| Formula | Space group | Functional | Result |
|---|---|---|---|
| TiBeGe | P63/mmc | DFT-r2SCAN | crystal density 5.40 g cm⁻³; energy above the convex hull of competing phases 26 meV atom⁻¹; E_coh 4.58 eV per atom; Fermi-level density of states 0.22 per eV per atom |
| MoRe2N2 | R-3m | vdW-DF-cx | crystal density 15.34 g cm⁻³; energy above the convex hull of competing phases 35 meV atom⁻¹; Fermi-level density of states 0.35 per eV per atom |
| Ba2GaPSe2 | Pnma | DFT-r2SCAN | crystal density 5.03 g cm⁻³; energy above the convex hull of competing phases 171 meV atom⁻¹; E_coh 4.16 eV per atom |
| Pb2CdMnS2Br4 | C2/m | r2SCAN+U+rVV10 | crystal density 6.05 g cm⁻³ |
| TiW6Re3 | P4/mmm | DFT-PBEsol | crystal density 18.57 g cm⁻³; energy above the convex hull of competing phases 38 meV atom⁻¹; Fermi-level density of states 0.50 per eV per atom |
| ordered Ga1.5Al0.5O3 | Cm | DFT-r2SCAN | crystal density 5.41 g cm⁻³; energy above the convex hull of competing phases 7 meV atom⁻¹; E_coh 5.27 eV per atom |
| Au4Be3 | I4/mmm | DFT-r2SCAN | crystal density 14.31 g cm⁻³; energy above the convex hull of competing phases 6 meV atom⁻¹; E_coh 3.70 eV per atom; Fermi-level density of states 0.21 per eV per atom |
| ordered GaSb0.25As0.75 | P-43m | r2SCAN+rVV10 | crystal density 5.42 g cm⁻³; energy above the convex hull of competing phases 29 meV atom⁻¹; E_coh 3.37 eV per atom |